According to r2SCAN, SrPtAu2In (Imm2) has a ⟨q$_{Bader}$⟩(Sr) of 1.46 e, a ⟨q$_{Bader}$⟩(Pt) of -0.95 e, a ⟨q$_{Bader}$⟩(Au) of -0.62 e and a ⟨q$_{Bader}$⟩(In) of 0.72 e.
According to r2SCAN + SOC, YZrO$_{3}$ (C2) has a spin splitting of the valence band of 3 meV and a conduction-band spin splitting of 0.00 meV.
At the r2SCAN shifted to the HSE06 gap level, K3ScU2O9 (P-3m1) shows a threshold energy for direct absorption of 1 per micrometer of 4.21 eV, a theoretical E$_{onset}$ − E$_{g}$ of 0.57 eV, a threshold energy for direct absorption of 10 per micrometer of 4.28 eV, an α at 589 nm (direct transitions only) of 0.00 per μm and an ideal solar cell efficiency for a 0.5 μm thick absorber with direct absorption only of 0.0 %.
At the r2SCAN level, Pd$_{6}$Al$_{5}$ (Immm) shows a first-neighbor distance r(Pd–Al) of 2.56 Å.
At the r2SCAN level, RhPt4Cu5 (P-1) shows a first-neighbor distance r(Pt–Cu) of 2.61 Å and a first-neighbor distance r(Rh–Cu) of 2.65 Å.
At the r2SCAN+rVV10 shifted to the HSE06 gap level, Rb$_{3}$K$_{4}$AgCl$_{8}$ (C2/m) shows a threshold energy for direct absorption of 1 per micrometer of 5.85 eV, a theoretical E$_{onset}$ − E$_{g}$ of 1.05 eV, a threshold energy for direct absorption of 10 per micrometer of 6.51 eV, an α at 589 nm (direct transitions only) of 0.00 per μm and an ideal solar cell efficiency for a 0.5 μm thick absorber with direct absorption only of 0.0 %.
According to r2SCAN+U, NpAm$_{2}$O$_{6}$ (P$\bar{3}$m1) has a reflection dip wavelength λ$_{dip}$ of 650 nm and a minimum reflectance of the dip of 10 %.
According to r2SCAN+rVV10, TaNi$_{2}$Te$_{2}$Se (P2$_{1}$/m) has a DOS at E$_{F}$ of 0.50 per eV per atom.
At the r2SCAN level, Sr2Pt4AgSb3 (P-4m2) shows an average volume per atom of 23 Å³/atom.
At the r2SCAN+U level, CoMnP4O12 (C2/c) shows a V$_{zz}$ at the Co nucleus of 8.74 ×10²¹ V/m², an EFG asymmetry parameter η at the Co site of 0.96, an abs(C$_{Q}$) for Co of 88.8 MHz, a position of the highest-frequency peak in the cobalt NQR spectrum of 17.1 MHz, a V$_{zz}$ at the Mn nucleus of 1.62 ×10²¹ V/m² and an EFG asymmetry parameter η at the Mn site of 0.70.
At the r2SCAN+U level, La3MgTi4O12 (P1) shows a ⟨q$_{Bader}$⟩(La) of 2.12 e, a ⟨q$_{Bader}$⟩(Mg) of 1.77 e, a ⟨q$_{Bader}$⟩(Ti) of 2.12 e and a ⟨q$_{Bader}$⟩(O) of -1.39 e.
At the r2SCAN level, FePt$_{2}$Ag (R$\bar{3}$m) shows a DOS at E$_{F}$ of 0.55 per eV per atom.
According to r2SCAN, LuMo2O7F (P2/c) has a ⟨q$_{Bader}$⟩(Lu) of 2.34 e, a ⟨q$_{Bader}$⟩(Mo) of 2.82 e, a ⟨q$_{Bader}$⟩(O) of -1.03 e and a ⟨q$_{Bader}$⟩(F) of -0.79 e.
At the r2SCAN level, CsCuF$_{6}$ (R$\bar{3}$m) shows an electron density-of-states effective mass of 13 m_0, a CB effective density of states at 300 K of 1.2e+21 cm⁻³, an energy separation to the next conduction band of 0.02 eV, a hole effective mass of 7.1 m_0, a density of states effective mass of holes of 12 m_0 and an effective density of states in the valence band at 300 K of 1e+21 cm⁻³.
At the r2SCAN+U level, Cs$_{2}$NpF$_{7}$ (C2/c) shows a number of 5p electrons per cesium atom in filled states of 5.9, a centre of gravity of the occupied Cs 5p states with respect to the top of the valence band of -5.48 eV, a number of 6d electrons per neptunium atom in filled states of 1.3, a centre of gravity of the occupied Np 6d states with respect to the top of the valence band of -3.82 eV, a number of 5f electrons per neptunium atom in filled states of 3.3 and a centre of gravity of the occupied Np 5f states with respect to the top of the valence band of -1.64 eV.
According to r2SCAN+rVV10, C13H13F3O2 (P-1) has an energy separation between the two highest valence bands of 0.02 eV.